DFT results

PET-OMAD-S (machine-learned potential) run on Cu12Al3Ge (copper aluminum germanide) [Im-3m] finished: bulk modulus = 131 GPa